V-doped β-Ga2O3 (C2/m, 8.33% of Ga sites substituted, 3.2×10²¹ cm⁻³), periodic supercell, dopant charge state q = 0, site next to 6 O, undoped r2SCAN cell parameters, SOC not included / r2SCAN (remark: not checked against measurements) / mean energy of the lowest V d minority-channel level in the conduction band above the VB edge 4.66 eV / bottom of the lowest minority-spin V d level in the conduction band, above the valence band edge 4.52 eV / upper edge of the lowest minority-spin V d band in the conduction band, above the VBM 4.88 eV / filling of the lowest minority-spin V d level in the conduction band 0.0 % / V weight of the lowest minority-spin V d level in the conduction band 83 %